First-principles data

DFT-r2SCAN gives Pb4SSe2Te [P4/mmm] a mean electron effective mass of 0.15 m_e.
HSE12 gives Fr2RbBiH2F4 [I4/mmm] a mean electron effective mass of 0.77 m_e.
MS0 gives KCa4Sb3 [P4/mmm] a mean electron effective mass of 0.60 m_e.
DFT-PBEsol predicts that BaAgAuSe2 [Cmme] has a mean electron effective mass of 0.27 m_e.
DFT-HSE06 predicts that Al7P2As3Sb2 [R3m] has a mean electron effective mass of 0.33 m_e.
GAM gives SrCa2S3 [P-3m1] a mean electron effective mass of 0.47 m_e.
mBEEF gives Mg3HfTi2N6 [C2/m] (remark: doubtful) a mean electron effective mass of 0.45 m_e.
MS-PBEl gives SrAg2S2 [I41/amd] a mean electron effective mass of 0.27 m_e.
DFT-r2SCAN gives LuLiSTe [R-3m] a mean electron effective mass of 0.81 m_e.
DFT-PBEsol gives BaZn2O3 [Immm] a mean electron effective mass of 0.29 m_e.
r2SCAN+rVV10 gives Pb3Sn3Se4S2 [P1] (remark: doubtful) a mean electron effective mass of 0.24 m_e.
HLE17 gives ScGaY2N4 [Cmmm] a mean electron effective mass of 0.34 m_e.
r2SCAN+D3(BJ) predicts that Zn2Al2S2Se3 [P-3m1] has a mean electron effective mass of 0.30 m_e.
PBEsol+U gives AlGaV2O8 [C2/m] (remark: doubtful) a mean electron effective mass of 4.64 m_e.
DFT (LDA) gives Na3TaSSe3 [R3m] (remark: doubtful) a mean electron effective mass of 2.07 m_e.
DFT-PBEsol gives Rb2TaNbS6 [Imm2] (remark: doubtful) a mean electron effective mass of 0.68 m_e.
DFT-r2SCAN predicts that Cu2MgGeS2Te2 [Fmm2] (remark: doubtful) has a mean electron effective mass of 0.42 m_e.
DFT-r2SCAN predicts that GaAlBP3 [P3m1] has a mean electron effective mass of 0.37 m_e.
SCAN+rVV10 gives Te4As3PSe2 [Cm] a mean electron effective mass of 0.10 m_e.
DFT-r2SCAN predicts that MgCaGe2P4 [I-4] has a mean electron effective mass of 0.27 m_e.
DFT-HSE06 predicts that MgHgZn2Te4 [P3m1] has a mean electron effective mass of 0.11 m_e.
AK13 gives CsRbLi2I4 [Imm2] a mean electron effective mass of 0.82 m_e.
DFT-r2SCAN predicts that Al2SiTe [I-42d] (remark: doubtful) has a mean electron effective mass of 0.34 m_e.
TASK gives Cs2HfBrI5 [I4mm] (remark: doubtful) a mean electron effective mass of 1.45 m_e.
SOGGA gives Na2TaNbO6 [Imm2] a mean electron effective mass of 0.45 m_e.
DFT-PBEsol predicts that Na2TlPSe4 [I-42m] has a mean electron effective mass of 0.90 m_e.
WC predicts that K2CdCl2Br2 [I4/mmm] has a mean electron effective mass of 0.46 m_e.
MVS gives YSc2AlInN5 [Cm] a mean electron effective mass of 0.43 m_e.
DFT-r2SCAN gives SrBiF5 [C2/c] a mean electron effective mass of 1.35 m_e.
DFT-PBEsol predicts that Rb2PbZnF6 [Fm-3m] has a mean electron effective mass of 0.70 m_e.
DFT-r2SCAN gives NaLuAs2O6 [R3] a mean electron effective mass of 0.92 m_e.
AM05 predicts that AuAlTe2 [R-3m] (remark: doubtful) has a mean electron effective mass of 0.28 m_e.